alpha-Al2O3 (space group R-3c, #167), Al-site Ni, charge -2, spin 1/2, about C1 symmetry, nucleus: O with 3 Al at 1.79 to 1.90 Å and 1 Ni at 2.24 Å, 2.24 Å from the atom with the most spin by PBEsol on HSE06 geometries -> isotropic ¹⁷O hyperfine coupling a -27.4 MHz, axial ¹⁷O hyperfine coupling b (A∥ = a + 2b) -5.55 MHz, quadrupole coupling eQVzz/h of ¹⁷O 2.12 MHz, net spin on the atom (in its Voronoi cell) 0.032 electrons
wurtzite ZnO (space group P63mc), Os on Zn's site, charge +3, spin 1/2, about Cs symmetry, nucleus: O with 1 Os at 1.85 Å and 3 Zn at 2.12 to 2.19 Å, 1.85 Å from the atom with the most spin, mean of 2 alike by r2SCAN on HSE06 geometries (remark: in a test radical the isotropic part was over 25% off the all-electron value) -> isotropic ¹⁷O hyperfine coupling a -4.29 MHz, axial ¹⁷O hyperfine coupling b (A∥ = a + 2b) -5.71 MHz